Simulation summary

Compound, Symmetry, Case, lab value, Functional, Remark, Result
LaYMo2N6, Amm2, -0.75% biaxial strain in the (010) plane, -, PBEsol, doubtful, mean electronic relative permittivity 9.955; long-wavelength refractive index (mean over directions) 3.155
Ba2ZrPdO6, Fm-3m, -, -, PBEsol, doubtful, mean electronic relative permittivity 7.004; mean lattice thermal conductivity at 300 K 8.088 W/(m K); mean lattice thermal conductivity at 300 K with a single isotope of each element 8.173 W/(m K); long-wavelength refractive index (mean over directions) 2.647
MgCs2Br4, "I4/mmm, no. 139", -, -, PBEsol, -, mean electronic relative permittivity 3.082; long-wavelength refractive index (mean over directions) 1.756; birefringence (extraordinary less ordinary index) -0.024
gallium tantalate, "F-43m, no. 216", lattice parameters set to GaVO4 values, -, AM05, -, mean electronic relative permittivity 2.313; long-wavelength refractive index (mean over directions) 1.521; birefringence (extraordinary less ordinary index) 0.000
Bi3Sb3WO12, "R3, no. 146", -, -, r2SCAN, -, mean electronic relative permittivity 5.362; long-wavelength refractive index (mean over directions) 2.316; birefringence (extraordinary less ordinary index) 0.089
BaB2SnO6, "R-3, no. 148", -, -, PBEsol, -, mean electronic relative permittivity 3.304; long-wavelength refractive index (mean over directions) 1.818; birefringence (extraordinary less ordinary index) -0.124
ScSeF, "Cmcm, no. 63", -, -, PBEsol, -, mean electronic relative permittivity 7.066; mean lattice thermal conductivity at 300 K 3.600 W/(m K); mean lattice thermal conductivity at 300 K with a single isotope of each element 3.629 W/(m K); long-wavelength refractive index (mean over directions) 2.658
tricalcium aluminate, "I4/mmm, no. 139", -, "Ca3Al2O6 (cubic, Pa-3): refractive index 1.71 (clinker mineral)", LDA, -, mean electronic relative permittivity 3.675; long-wavelength refractive index (mean over directions) 1.917; birefringence (extraordinary less ordinary index) 0.033
ZrS2, Pbca, -, "ZrS2 (P-3m1): electronic permittivity 9.23 (in the basal plane, infrared reflectivity), refractive index 1.74 (along c)", PBEsol, doubtful, mean electronic relative permittivity 13.62; long-wavelength refractive index (mean over directions) 3.690
Ba2AuAs, R-3m, -, -, PBEsol, doubtful, mean electronic relative permittivity 13.14; long-wavelength refractive index (mean over directions) 3.626
Ga5PAs4, I-4m2, -, "GaP0.2As0.8 (alloy, F-43m): thermal conductivity 0.2 W/(cm K), or 20 W/(m K) (polycrystal, 273 K, Te-, Se- or Si-doped, n = 2-4e18 cm-3)", PBEsol, doubtful, mean electronic relative permittivity 13.22; mean lattice thermal conductivity at 300 K 27.99 W/(m K); lattice thermal conductivity across the c axis at 300 K 31.32 W/(m K); mean lattice thermal conductivity at 300 K with a single isotope of each element 28.46 W/(m K); long-wavelength refractive index (mean over directions) 3.636
BaSrTlTaO6, F-43m, -, -, PBEsol, -, mean electronic relative permittivity 5.122; long-wavelength refractive index (mean over directions) 2.263; birefringence (extraordinary less ordinary index) 0.000